Simulation summary

When the 119Sn Mössbauer spectrum of La2Pt4SnSb3 [P-4m2] is calculated with DFT-r2SCAN, the isomer shift against CaSnO3 or SnO2 (Sn) is 1.85 mm/s, the quadrupole splitting (Sn) is 1.06 mm/s, the field gradient Vzz (Sn) is -12.7 ×10²¹ V/m² and the field gradient's asymmetry (Sn) is 0.00.
When the Mössbauer hyperfine parameters of 119Sn in SnTi2 [Pnma, #62] is calculated with DFT-r2SCAN, the isomer shift against CaSnO3 or SnO2 (Sn) is 1.65 mm/s, the quadrupole splitting (Sn) is -0.69 mm/s, the field gradient Vzz (Sn) is 8.28 ×10²¹ V/m² and the field gradient's asymmetry (Sn) is 0.21.
When the 119Sn Mössbauer spectrum of DyMgSn [I4/mmm] is calculated with DFT-r2SCAN, the isomer shift against CaSnO3 or SnO2 (Sn) is 1.83 mm/s, the quadrupole splitting (Sn) is -0.54 mm/s, the field gradient Vzz (Sn) is 6.57 ×10²¹ V/m² and the field gradient's asymmetry (Sn) is 0.00.
When the Mössbauer hyperfine parameters of 119Sn in SnCu2S3 [Cmc21, #36] is calculated with DFT-r2SCAN, the isomer shift against CaSnO3 or SnO2 (Sn) is 1.77 mm/s, the quadrupole splitting (Sn) is 1.03 mm/s, the field gradient Vzz (Sn) is -11.5 ×10²¹ V/m² and the field gradient's asymmetry (Sn) is 0.72.
We ran DFT-r2SCAN on the 119Sn Mössbauer spectrum of LaSnSi [Cmcm] and found that its isomer shift against CaSnO3 or SnO2 (Sn) is 2.23 mm/s, its quadrupole splitting (Sn) is 1.78 mm/s, its field gradient Vzz (Sn) is -20.6 ×10²¹ V/m² and its field gradient's asymmetry (Sn) is 0.51.
We ran r²SCAN+rVV10 on the Mössbauer hyperfine parameters of 119Sn in SnPdS4 [P2/m, #10] and found that its isomer shift against CaSnO3 or SnO2 (Sn) is 1.23 mm/s, its quadrupole splitting (Sn) is 0.39 mm/s, its field gradient Vzz (Sn) is -4.35 ×10²¹ V/m² and its field gradient's asymmetry (Sn) is 0.70.
When the 119Sn Mössbauer spectrum of ScMg2Sn [P4/mmm] is calculated with DFT-r2SCAN, the isomer shift against CaSnO3 or SnO2 (Sn) is 1.76 mm/s, the quadrupole splitting (Sn) is -1.07 mm/s, the field gradient Vzz (Sn) is 12.9 ×10²¹ V/m² and the field gradient's asymmetry (Sn) is 0.00.
When the Mössbauer hyperfine parameters of 119Sn in SnCaCs2Br6 [Fm-3m, #225] is calculated with r²SCAN+rVV10, the isomer shift against CaSnO3 or SnO2 (Sn) is 4.28 mm/s and the quadrupole splitting (Sn) is 0.00 mm/s.
We ran DFT-r2SCAN on the Mössbauer hyperfine parameters of 119Sn in Sn3Pd2IrSc3 [P-62m, #189] and found that its isomer shift against CaSnO3 or SnO2 (Sn) is 1.58 mm/s, its quadrupole splitting (Sn) is -0.79 mm/s, its field gradient Vzz (Sn) is 9.28 ×10²¹ V/m² and its field gradient's asymmetry (Sn) is 0.45.
When the Mössbauer hyperfine parameters of 119Sn in SnPaRb2Te4 [P2/m, #10] is calculated with r²SCAN+rVV10, the isomer shift against CaSnO3 or SnO2 (Sn) is 3.70 mm/s, the quadrupole splitting (Sn) is -0.24 mm/s, the field gradient Vzz (Sn) is 2.95 ×10²¹ V/m² and the field gradient's asymmetry (Sn) is 0.07.
We ran DFT-r2SCAN on the 119Sn Mössbauer spectrum of AuInSn [P42/mmc] and found that its isomer shift against CaSnO3 or SnO2 (Sn) is 2.47 mm/s, its quadrupole splitting (Sn) is -0.15 mm/s, its field gradient Vzz (Sn) is 1.82 ×10²¹ V/m² and its field gradient's asymmetry (Sn) is 0.00.
We ran r²SCAN+rVV10 on the 119Sn Mössbauer spectrum of MnSnF4 [C2] and found that its isomer shift against CaSnO3 or SnO2 (Sn) is 3.62 mm/s, its quadrupole splitting (Sn) is 1.72 mm/s, its field gradient Vzz (Sn) is -20.2 ×10²¹ V/m² and its field gradient's asymmetry (Sn) is 0.43.
We ran DFT-r2SCAN on the Mössbauer hyperfine parameters of 119Sn in SnPd4Ba2As3 [P-4m2, #115] and found that its isomer shift against CaSnO3 or SnO2 (Sn) is 2.20 mm/s, its quadrupole splitting (Sn) is 1.71 mm/s, its field gradient Vzz (Sn) is -20.6 ×10²¹ V/m² and its field gradient's asymmetry (Sn) is 0.00.
When the Mössbauer hyperfine parameters of 119Sn in SnBi2Te4 [Cmcm, #63] is calculated with r²SCAN+rVV10, the isomer shift against CaSnO3 or SnO2 (Sn) is 3.50 mm/s, the quadrupole splitting (Sn) is -1.65 mm/s, the field gradient Vzz (Sn) is 19.7 ×10²¹ V/m² and the field gradient's asymmetry (Sn) is 0.19.
We ran DFT-r2SCAN on the Mössbauer hyperfine parameters of 119Sn in Nb3SnS6 [P6322, #182] and found that its isomer shift against CaSnO3 or SnO2 (Sn) is 3.80 mm/s, its quadrupole splitting (Sn) is 0.14 mm/s, its field gradient Vzz (Sn) is -1.74 ×10²¹ V/m² and its field gradient's asymmetry (Sn) is 0.00.
We ran r²SCAN+rVV10 on the Mössbauer hyperfine parameters of 119Sn in SnU3Rb2S8 [R3m, #160] and found that its isomer shift against CaSnO3 or SnO2 (Sn) is 3.26 mm/s, its quadrupole splitting (Sn) is 0.73 mm/s, its field gradient Vzz (Sn) is -8.82 ×10²¹ V/m² and its field gradient's asymmetry (Sn) is 0.00.
When the 119Sn Mössbauer spectrum of Y2Zn2Sn [P4/mbm] is calculated with DFT-r2SCAN, the isomer shift against CaSnO3 or SnO2 (Sn) is 1.67 mm/s, the quadrupole splitting (Sn) is 0.68 mm/s, the field gradient Vzz (Sn) is -8.22 ×10²¹ V/m² and the field gradient's asymmetry (Sn) is 0.00.
When the Mössbauer hyperfine parameters of 119Sn in SnZnF6 [R-3, #148] is calculated with DFT-r2SCAN, the isomer shift against CaSnO3 or SnO2 (Sn) is -0.33 mm/s, the quadrupole splitting (Sn) is 0.07 mm/s, the field gradient Vzz (Sn) is -0.89 ×10²¹ V/m² and the field gradient's asymmetry (Sn) is 0.00.
We ran r²SCAN+rVV10 on the Mössbauer hyperfine parameters of 119Sn in Sn3As4 [P-43m, #215] and found that its isomer shift against CaSnO3 or SnO2 (Sn) is 1.85 mm/s, its quadrupole splitting (Sn) is -0.13 mm/s, its field gradient Vzz (Sn) is 1.58 ×10²¹ V/m² and its field gradient's asymmetry (Sn) is 0.00.
When the Mössbauer hyperfine parameters of 119Sn in SnAg2K2Te4 [Fmm2, #42] is calculated with r²SCAN+rVV10, the isomer shift against CaSnO3 or SnO2 (Sn) is 1.89 mm/s, the quadrupole splitting (Sn) is -0.07 mm/s, the field gradient Vzz (Sn) is 0.75 ×10²¹ V/m² and the field gradient's asymmetry (Sn) is 0.72.
We ran DFT-r2SCAN on the Mössbauer hyperfine parameters of 119Sn in SnCu4Sr2Sb3 [P-4m2, #115] and found that its isomer shift against CaSnO3 or SnO2 (Sn) is 2.30 mm/s, its quadrupole splitting (Sn) is 2.02 mm/s, its field gradient Vzz (Sn) is -24.4 ×10²¹ V/m² and its field gradient's asymmetry (Sn) is 0.00.
When the Mössbauer hyperfine parameters of 119Sn in SnGa2In6 [C2/m, #12] is calculated with DFT-r2SCAN, the isomer shift against CaSnO3 or SnO2 (Sn) is 2.68 mm/s, the quadrupole splitting (Sn) is 0.47 mm/s, the field gradient Vzz (Sn) is -5.11 ×10²¹ V/m² and the field gradient's asymmetry (Sn) is 0.83.
When the Mössbauer hyperfine parameters of 119Sn in Sn2CuPd4Ca [R-3m, #166] is calculated with DFT-r2SCAN, the isomer shift against CaSnO3 or SnO2 (Sn) is 1.60 mm/s, the quadrupole splitting (Sn) is -0.83 mm/s, the field gradient Vzz (Sn) is 9.99 ×10²¹ V/m² and the field gradient's asymmetry (Sn) is 0.00.
We ran r²SCAN+rVV10 on the 119Sn Mössbauer spectrum of InSnSb [P3m1] and found that its isomer shift against CaSnO3 or SnO2 (Sn) is 2.53 mm/s, its quadrupole splitting (Sn) is 0.24 mm/s, its field gradient Vzz (Sn) is -2.92 ×10²¹ V/m² and its field gradient's asymmetry (Sn) is 0.00.